Computed values

HfTi2NbN4 (P2/m, no. 10) was studied in PBEsol (remark: doubtful: it includes the strain energy of another functional's geometry), where its heat of formation equals -1.8 eV per atom.
Within SCAN, ScZn3B (Pm-3m, no. 221) is found to have a heat of formation of 0.2 eV per atom.
epsilon-Fe2N-type W2C was studied in PBE, where its heat of formation equals 0.0 eV per atom. In the lab, W2C (hexagonal) shows a formation enthalpy of -26.4 kJ/mol (298 K).
ordered W0.5Mo0.5Se2 (P-6m2, no. 187) was studied in LDA, where its heat of formation equals -0.7 eV per atom.
Within PBEsol, Be3Cd2Zn2S7 (R3m, no. 160) is found to have a heat of formation of -0.8 eV per atom.
Within PBEsol, Cr4GaTlC2 (P-6m2) is found to have a heat of formation of 0.0 eV per atom.
Ta5MoC6 (P-3m1, no. 164) was studied in PBE, where its heat of formation equals -0.5 eV per atom.
IrCoNi2Si4 (Pm) was studied in PBE (remark: doubtful: it includes the strain energy of another functional's geometry), where its heat of formation equals -0.5 eV per atom.
Within PBE, Sr2ZrTiO6 (P4mm) is found to have a heat of formation of -3.2 eV per atom.
ScBN2 (Pna21) was studied in rev-vdW-DF2 (remark: doubtful: it includes the strain energy of another functional's geometry), where its heat of formation equals -1.3 eV per atom.
Within PBE+D3(BJ), W3ZrSe8 (Pmm2, no. 25) is found to have a heat of formation of -0.7 eV per atom.
GaBSb2 (P3m1) was studied in PET-OMat-S (machine-learned potential), where its heat of formation equals 0.3 eV per atom.
Within r²SCAN, GeSiC2 (P3m1) is found to have a heat of formation of 0.6 eV per atom.
Within PBE+U, Mg2CrP2O9 (Iba2, no. 45) is found to have a heat of formation of -2.7 eV per atom.
Within LAK, NbVN2 (Pmm2, no. 25) is found to have a heat of formation of -1.1 eV per atom.
Mo4AlSe8 (R3m) was studied in PBE, where its heat of formation equals -0.6 eV per atom.